Computed values

| compound | space group | case | theory | electron effective mass [m₀] |
|---|---|---|---|---|
| Li3CuS2 | Ibam | - | r²SCAN | 0.39 |
| Bi1 Cl1 S1 | Pnma | - | r²SCAN | 0.59 |
| Si2PH | Pnma | - | r²SCAN | 0.63 |
| Bi1 Br3 Li2 Se1 | R3m | - | r²SCAN | 0.38 |
| Ag1 Ca3 Na2 Sb3 | Amm2 | - | r²SCAN | 0.37 |
| Br14 Ca5 Ge5 H2 | P3m1 | - | r²SCAN | 0.08 |
| Br2 Cs1 Ge1 I1 | Amm2 | carriers: electrons | HSE06 with spin-orbit coupling where it matters | 0.15 |
| As1 Bi1 Ge1 O6 | P312 | - | r²SCAN | 0.44 |
| I2 Pb3 S3 Sn1 | P3m1 | - | r2SCAN+rVV10 | 0.39 |
| As1 S3 Zn1 | C2/m | - | r²SCAN | 0.59 |
| TaO2Br | Cmcm | - | r2SCAN+rVV10 | 0.50 |
| ordered Sr0.5Ca0.5AgP | P-3m1 | - | r2SCAN+rVV10 | 0.61 |
| I1 In1 Te1 | Pnnm | - | r²SCAN | 0.23 |
| Cu2 Rb2 Sn1 Te4 | Fmm2 | - | r²SCAN | 0.48 |
| ordered Ta0.5Nb0.5S4 | Cc | - | r²SCAN | 0.87 |
| Cr1 Li1 Se2 | R-3m | - | r²SCAN | 1.06 |